Calculated properties

Q: What does r²SCAN give for Sr2Au4InGe3 [P-4m2] (remark: metallic, and in good metals electrons carry most of the heat)?
A: The Pugh's ratio B/G is 2.92, the longitudinal wave speed cL is 3.41 km s⁻¹, the vt is 1.65 km s⁻¹, the Debye velocity is 1.86 km s⁻¹, the Debye temp. is 197 K and the minimum lattice thermal conductivity is 0.47 W/mK.

Q: What does r2SCAN with spin–orbit coupling give for K3TaPo4 [I-43m]?
A: The spin splitting of the valence band is 7 meV and the spin-splitting energy ΔE (CB) is 3 meV.

Q: What does HSE06 give for MnVSe4 [P2/m]?
A: The theoretical bandgap is 0.00 eV.

Task: estimate the r2SCAN+U result for KCr3F9 [Amm2].
Answer: DOS at EF 0.10 per eV per atom